CsCuSe (P63/mmc) was studied in hybrid DFT (HSE06) (remark: doubtful: it includes the strain energy of another functional's geometry), where its heat of formation equals -0.80 eV atom⁻¹. C3H6O (P21/c) (3 GPa) was studied in PBE0-1/3, where its calculated band gap Eg equals 6.89 eV. Within rVV10, carbon tetrabromide (CBr4) (I-42m) is found to have a calculated band gap Eg of 2.20 eV. Within GLLB-SC, silicon dioxide (SiO2) (P1) (+2% axial strain in the [100] direction) is found to have an average electron effective mass of 0.64 mₑ. Measurements on SiO2 (amorphous) find an electron mass of 0.5 m_e (film, tunnelling effective mass, thermally grown thin oxide, Fowler-Nordheim tunnelling). Within PET-OMat-S (machine-learned potential), K4CuP2 (R-3m) is found to have an average volume per atom of 34.0 A^3/atom. Within SOGGA, FeRu7 (Fm-3m) is found to have a near-Fermi-level density of states (DOS, window half-width ≈ 0.2 eV) of 1.088 states/eV per atom, a spin polarization near the Fermi level of -13.05 % and a maximum atom-resolved spin moment of 1.548 Bohr magnetons. ZnAl2B6 (P6/mmm) was studied in hybrid DFT (HSE06), where its average volume per atom equals 8.6 A^3/atom. Within rev-vdW-DF2, ordered W0.5Mo0.5S2 (P-6m2) is found to have a B0 of 59 GPa. bismuth manganite (BiMnO3) (C2/c) (in the ferromagnetic phase) was studied in DFT (PBEsol), where its near-Fermi-level density of states (DOS, window half-width ≈ 0.4 eV) equals 0.176 states/eV per atom, its spin polarization near the Fermi level equals 52.21 % and its maximum atom-resolved spin moment equals 3.771 Bohr magnetons. Experimentally, BiMnO3 (monoclinic perovskite, C2) has an ordered moment of 3.2 μB (for Mn, 20 K, neutron powder diffraction). NbWMoS6 (P3m1) (+3% [11-20] uniaxial strain, lateral dimensions fixed) was studied in HSE06+D3(BJ), where its calculated band gap Eg equals 0.00 eV. MoIrSi (P-62m) was studied in DFT (PBEsol), where its length of lattice vector a equals 6.169 Å, its lattice constant c equals 3.839 Å, its volumetric mass density equals 12.45 g/cm³ and its average nearest-neighbor distance equals 2.415 Å. γ-nitrogen (N) (2 GPa) was studied in rVV10, where its directional harmonic mean hole mass ⟨1/mh*⟩⁻¹ equals 3.768 mₑ.